DFT results

According to r²SCAN, an interstitial Cu atom neighboring a substitutional Ca impurity at the Al site in α-alumina (space group R-3c) (global-minimum configuration found for each charge state) (remark: not checked against measurements) has a relaxation volume (charge 0) of 22.4 Å³, a slope of the formation energy with tensile biaxial strain in the (001) plane (charge 0) of -614 meV/% and a slope of the formation energy with tensile strain under uniaxial stress along [100] (charge 0) of -217 meV/%.

According to r²SCAN, a Zr vacancy neighboring a substitutional In impurity at the Zr site in rock salt zirconium nitride (most stable configuration on the diffusion path) (remark: a rival form or path lies close; not checked against measurements) has a relaxation volume of -1.6 Å³.

At the HSE level, a substitutional Al impurity at the Si site neighboring a substitutional Al impurity at the Si site in low quartz (silica) (global-minimum configuration found for each charge state) (remark: not checked against measurements) shows a relaxation volume (charge +1, Fermi level at the valence band top) of 22.3 Å³ and a relaxation volume (charge +1, Fermi level at the conduction band bottom) of 39.1 Å³.

At the DD-r²SCAN level, a substitutional Cr impurity at the Ga site in zinc blende gallium arsenide (space group F-43m) (global-minimum configuration found for each charge state) shows a relaxation volume (charge +1, Fermi level at the valence band top) of 1.3 Å³, a relaxation volume (charge +1, Fermi level at the conduction band bottom) of 19.4 Å³, a slope of the formation energy with tensile biaxial strain in the (001) plane (charge +1, Fermi level at the valence band top) of -7 meV/% and a slope of the formation energy with tensile strain under uniaxial stress along [110] (charge +1, Fermi level at the valence band top) of -3 meV/%.

According to r²SCAN, a substitutional Mn impurity at the Ga site neighboring a substitutional Mg impurity at the Ga site in wurtzite gallium nitride (global-minimum configuration found for each charge state) (remark: not checked against measurements) has a relaxation volume (charge 0) of 2.1 Å³, a slope of the formation energy with tensile biaxial strain in the (001) plane (charge 0) of -90 meV/%, a slope of the formation energy with tensile strain under uniaxial stress along [100] (charge 0, minimum over orientations) of -68 meV/% and a slope of the formation energy with tensile strain under uniaxial stress along [100] (charge 0, maximum over orientations) of -12 meV/%.

At the DD-r²SCAN level, a substitutional Si impurity at the Hf site neighboring a substitutional Al impurity at the Zr site in HZO (space group Pc) (alloy with ordered site occupancies, energetically preferred defect structure taken separately for each charge) (remark: not checked against measurements) shows a relaxation volume (charge -1, Fermi level at the valence band top) of -6.3 Å³, a relaxation volume (charge -1, Fermi level at the conduction band bottom) of -8.5 Å³, a slope of the formation energy with tensile biaxial strain in the (001) plane (charge -1, Fermi level at the valence band top) of 121 meV/% and a slope of the formation energy with tensile strain under uniaxial stress along [100] (charge -1, Fermi level at the valence band top) of -65 meV/%.

According to r²SCAN, Zn on Al's site next to Zr on Al's site in wurtzite AlN (space group P63mc) (in its lowest form at each charge) (remark: not checked against measurements) has a relaxation volume (charge +1, Fermi level at the valence band top) of 11.9 Å³, a relaxation volume (charge +1, Fermi level at the conduction band bottom) of 18.6 Å³, a slope of the formation energy with tensile biaxial strain in the (001) plane (charge +1, Fermi level at the valence band top) of -249 meV/%, a slope of the formation energy with tensile strain under uniaxial stress along [100] (charge +1, Fermi level at the valence band top, minimum over orientations) of -90 meV/% and a slope of the formation energy with tensile strain under uniaxial stress along [100] (charge +1, Fermi level at the valence band top, maximum over orientations) of -88 meV/%.

At the r²SCAN level, B trapped at a vacancy of C in ZrC (space group Fm-3m) (B next to 6 Zr) (remark: rough, from a coarse k-mesh) shows a relaxation volume of 2.7 Å³.

According to HSE, a S substitutional neighboring a S substitutional in carbon (space group Fd-3m) (global-minimum configuration found for each charge state) has a relaxation volume (charge +1, Fermi level at the valence band top) of 15.2 Å³, a relaxation volume (charge +1, Fermi level at the conduction band bottom) of 16.0 Å³, a slope of the formation energy with tensile biaxial strain in the (001) plane (charge +1, Fermi level at the valence band top, minimum over orientations) of -956 meV/%, a slope of the formation energy with tensile biaxial strain in the (001) plane (charge +1, Fermi level at the valence band top, maximum over orientations) of -698 meV/%, a slope of the formation energy with tensile strain under uniaxial stress along [110] (charge +1, Fermi level at the valence band top, minimum over orientations) of -673 meV/% and a slope of the formation energy with tensile strain under uniaxial stress along [110] (charge +1, Fermi level at the valence band top, maximum over orientations) of -274 meV/%.

At the r²SCAN level, a substitutional Ir impurity at the Ga site in CuAu-type InGaAs2 (alloy with ordered site occupancies, energetically preferred defect structure taken separately for each charge) (remark: the spin is unsure; not checked against measurements) shows a relaxation volume (charge 0) of -2.8 Å³, a slope of the formation energy with tensile biaxial strain in the (001) plane (charge 0) of -48 meV/% and a slope of the formation energy with tensile strain under uniaxial stress along [100] of the tetragonal cell (charge 0) of -23 meV/%.

At the r²SCAN level, an interstitial N atom in bromellite (beryllium oxide) (most stable configuration on the diffusion path) (remark: not checked against measurements) shows a relaxation volume (charge -1, Fermi level at the valence band top) of 14.9 Å³ and a relaxation volume (charge -1, Fermi level at the conduction band bottom) of 7.0 Å³.

According to DD-r²SCAN, N on P's site next to Si on Ga's site in zinc-blende GaP (space group F-43m) (in its lowest form at each charge) (remark: the pair may not be bound; not checked against measurements) has a relaxation volume (charge +1, Fermi level at the valence band top) of -25.0 Å³, a relaxation volume (charge +1, Fermi level at the conduction band bottom) of -27.8 Å³, a slope of the formation energy with tensile biaxial strain in the (001) plane (charge +1, Fermi level at the valence band top) of 162 meV/%, a slope of the formation energy with tensile strain under uniaxial stress along [110] (charge +1, Fermi level at the valence band top, minimum over orientations) of 73 meV/% and a slope of the formation energy with tensile strain under uniaxial stress along [110] (charge +1, Fermi level at the valence band top, maximum over orientations) of 86 meV/%.

According to HSE, Nb on Zr's site next to interstitial H in monoclinic ZrO2 (space group P21/c) (in its lowest form at each charge) (remark: not checked against measurements) has a relaxation volume (charge 0) of -2.7 Å³, a slope of the formation energy with tensile biaxial strain in the (001) plane (charge 0) of -20 meV/% and a slope of the formation energy with tensile strain under uniaxial stress along [100] (charge 0) of 10 meV/%.

According to r²SCAN, an interstitial As atom in sphalerite (zinc sulfide) (most stable configuration on the diffusion path) (remark: a rival form or path lies close; not checked against measurements) has a relaxation volume (charge -1, Fermi level at the valence band top) of 30.4 Å³ and a relaxation volume (charge -1, Fermi level at the conduction band bottom) of 21.0 Å³.

According to r²SCAN, a substitutional F impurity at the O site neighboring a substitutional Al impurity at the Sc site in cubic scandium oxide (global-minimum configuration found for each charge state) (remark: not checked against measurements) has a relaxation volume (charge -1, Fermi level at the valence band top) of -2.9 Å³, a relaxation volume (charge -1, Fermi level at the conduction band bottom) of -4.2 Å³, a slope of the formation energy with tensile biaxial strain in the (001) plane (charge -1, Fermi level at the valence band top, minimum over orientations) of 17 meV/%, a slope of the formation energy with tensile biaxial strain in the (001) plane (charge -1, Fermi level at the valence band top, maximum over orientations) of 50 meV/%, a slope of the formation energy with tensile strain under uniaxial stress along [110] (charge -1, Fermi level at the valence band top, minimum over orientations) of -11 meV/% and a slope of the formation energy with tensile strain under uniaxial stress along [110] (charge -1, Fermi level at the valence band top, maximum over orientations) of 44 meV/%.

According to HSE, interstitial Br in ZrSiO4 (space group I41/amd) (in the lowest form on its migration path) (remark: a rival form or path lies close; not checked against measurements) has a relaxation volume (charge +1, Fermi level at the valence band top) of 15.3 Å³ and a relaxation volume (charge +1, Fermi level at the conduction band bottom) of 19.7 Å³.

According to HSE, an interstitial As atom in disilicon dinitride oxide (space group Cmc2_1) (most stable configuration on the diffusion path) (remark: a rival form or path lies close; not checked against measurements) has a relaxation volume (charge +1, Fermi level at the valence band top) of 6.7 Å³ and a relaxation volume (charge +1, Fermi level at the conduction band bottom) of 16.0 Å³.

According to HSE, a substitutional Nb impurity at the Si site in 4H-silicon carbide (space group P6_3mc) (global-minimum configuration found for each charge state) (remark: not checked against measurements) has a relaxation volume (charge -1, Fermi level at the valence band top) of 9.6 Å³, a relaxation volume (charge -1, Fermi level at the conduction band bottom) of 9.2 Å³, a slope of the formation energy with tensile biaxial strain in the (001) plane (charge -1, Fermi level at the valence band top) of -304 meV/% and a slope of the formation energy with tensile strain under uniaxial stress along [100] (charge -1, Fermi level at the valence band top) of -120 meV/%.

According to HSEsol, a substitutional Li impurity at the Mg site neighboring a substitutional B impurity at the Mg site in magnesium oxide (space group Fm-3m) (global-minimum configuration found for each charge state) (remark: not checked against measurements) has a relaxation volume (charge -1, Fermi level at the valence band top) of 1.0 Å³ and a relaxation volume (charge -1, Fermi level at the conduction band bottom) of -9.2 Å³.

According to DD-r²SCAN, a substitutional Cr impurity at the Ga site in gallium antimonide-I (global-minimum configuration found for each charge state) (remark: not checked against measurements) has a relaxation volume (charge -1, Fermi level at the valence band top) of 3.2 Å³, a relaxation volume (charge -1, Fermi level at the conduction band bottom) of -20.0 Å³, a slope of the formation energy with tensile biaxial strain in the (001) plane (charge -1, Fermi level at the valence band top, minimum over orientations) of -73 meV/%, a slope of the formation energy with tensile biaxial strain in the (001) plane (charge -1, Fermi level at the valence band top, maximum over orientations) of 17 meV/%, a slope of the formation energy with tensile strain under uniaxial stress along [110] (charge -1, Fermi level at the valence band top, minimum over orientations) of -35 meV/% and a slope of the formation energy with tensile strain under uniaxial stress along [110] (charge -1, Fermi level at the valence band top, maximum over orientations) of 8 meV/%.

According to GGA-PBEsol, a Pd substitutional in ferrite (iron) (remark: the same calculation in RPBE missed its lab check) has a relaxation volume of 6.4 Å³, a slope of the formation energy with tensile biaxial strain in the (110) plane of -111 meV/% and a slope of the formation energy with tensile strain under uniaxial stress along [100] of -27 meV/%.

At the HSE level, a substitutional Ti impurity at the Hf site neighboring a substitutional Si impurity at the Hf site in polar orthorhombic hafnium oxide (space group Pca2_1) (global-minimum configuration found for each charge state) (remark: not checked against measurements) shows a relaxation volume (charge -1, Fermi level at the valence band top) of -4.5 Å³ and a relaxation volume (charge -1, Fermi level at the conduction band bottom) of -5.9 Å³.

According to r²SCAN, a substitutional Mn impurity at the Al site in zinc blende aluminum arsenide (global-minimum configuration found for each charge state) (remark: not checked against measurements) has a relaxation volume (charge +1, Fermi level at the valence band top) of 1.1 Å³, a relaxation volume (charge +1, Fermi level at the conduction band bottom) of -2.1 Å³, a slope of the formation energy with tensile biaxial strain in the (001) plane (charge +1, Fermi level at the valence band top) of -5 meV/%, a slope of the formation energy with tensile strain under uniaxial stress along [110] (charge +1, Fermi level at the valence band top, minimum over orientations) of -3 meV/% and a slope of the formation energy with tensile strain under uniaxial stress along [110] (charge +1, Fermi level at the valence band top, maximum over orientations) of -3 meV/%.

According to r²SCAN, N at a vacancy of Cu near Cu on Al's site in Cu2Al3 (space group P-3m1) (replacing one 1a Al atom) (remark: may depend on the cell's size) has a relaxation volume (180-site supercell) of -4.1 Å³, a distance from the defect atom to the nearest Al atom of 1.82 Å and a Bader charge of the N defect atom of -2.56 e.

At the HSE level, N on O's site next to Si on In's site in bixbyite In2O3 (space group Ia-3) (in its lowest form at each charge) (remark: an unsure charge correction; not checked against measurements) shows a relaxation volume (charge +4, Fermi level at the valence band top) of 10.3 Å³ and a relaxation volume (charge +4, Fermi level at the conduction band bottom) of 34.1 Å³.

At the GGA-PBEsol level, a W substitutional in niobium (space group Im-3m) (remark: a doubtful electronic state; this method missed its lab check) shows a relaxation volume of -2.2 Å³.

At the HSE level, a substitutional Cu impurity at the Zn site neighboring a substitutional Al impurity at the Zn site in B4 zinc oxide (global-minimum configuration found for each charge state) (remark: not checked against measurements) shows a relaxation volume (charge 0) of -1.8 Å³, a slope of the formation energy with tensile biaxial strain in the (001) plane (charge 0) of 22 meV/%, a slope of the formation energy with tensile strain under uniaxial stress along [100] (charge 0, minimum over orientations) of -4 meV/% and a slope of the formation energy with tensile strain under uniaxial stress along [100] (charge 0, maximum over orientations) of 12 meV/%.

According to GGA-PBEsol, interstitial Pd in cubic BAs (space group F-43m) (in the lowest form on its migration path) (remark: not checked against measurements) has a relaxation volume (charge 0) of 18.6 Å³.

According to HSE, an interstitial Ca atom in bixbyite yttrium oxide (most stable configuration on the diffusion path) (remark: not checked against measurements) has a relaxation volume (charge +2, Fermi level at the valence band top) of 10.8 Å³ and a relaxation volume (charge +2, Fermi level at the conduction band bottom) of 20.0 Å³.

At the HSE level, a B substitutional neighboring an Au substitutional in diamond cubic silicon (space group Fd-3m) (global-minimum configuration found for each charge state) (remark: the spin is unsure) shows a relaxation volume (charge 0) of -15.7 Å³, a slope of the formation energy with tensile biaxial strain in the (001) plane (charge 0, minimum over orientations) of 41 meV/%, a slope of the formation energy with tensile biaxial strain in the (001) plane (charge 0, maximum over orientations) of 281 meV/%, a slope of the formation energy with tensile strain under uniaxial stress along [110] (charge 0, minimum over orientations) of -10 meV/% and a slope of the formation energy with tensile strain under uniaxial stress along [110] (charge 0, maximum over orientations) of 141 meV/%.

According to r²SCAN, a B vacancy neighboring a substitutional La impurity at the B site in boron nitride (space group F-43m) (most stable configuration on the diffusion path) (remark: not checked against measurements) has a relaxation volume (charge -3, Fermi level at the valence band top) of 25.8 Å³ and a relaxation volume (charge -3, Fermi level at the conduction band bottom) of 24.2 Å³.

According to r²SCAN, an added Ir atom in CoSi2 (space group Fm-3m) (having taken the site of one Co, which it pushed off) has a relaxation volume (192-site supercell) of 11.1 Å³, a distance from the defect atom to the nearest Si atom of 2.42 Å and a Bader charge of the Ir defect atom of -2.61 e.